| Crystal | Symmetry | System | Functional | Formation energy per atom [eV per atom] | expt. |
|---|---|---|---|---|---|
| rhombohedral Cs3P2Br9 | R3m, No. 160 | - | r²SCAN+rVV10 | -1.13 | - |
| monoclinic Y4LaN5 | C2/m, No. 12 | - | r2SCAN | -1.84 | - |
| VReCl6 | P-31c | - | r²SCAN+U+rVV10 | -1.15 | - |
| rhombohedral CuDyRb2Se3 | R-3m, No. 166 | - | PBEsol | -1.27 | - |
| hexagonal CaAl2O7B2 | P-6, No. 174 | - | r2SCAN | -3.07 | - |
| monoclinic SiB2O5 | P21, No. 4 | - | PBE | -2.44 | - |
| K3ZnH5 | I4/mcm | - | HSE06 | -0.25 | - |
| Sr2Fe3O6Br | Fmm2 | - | r2SCAN | -2.18 | - |
| tetragonal Pd3Sb | I4/mcm, No. 140 | - | r2SCAN | -0.36 | - |
| CsKMnFe4O9 | Cmcm | - | r²SCAN+U | -1.77 | - |
| triclinic AlNaSi2O6 | P1, No. 1 | NSP calculation | r2SCAN | -2.94 | AlNaSi2O6 (jadeite, C2/c): formation enthalpy = -3027.8 kJ/mol (298.15 K) |
| monoclinic Pb3Pd5 | C2/c, No. 15 | - | r2SCAN | -0.29 | - |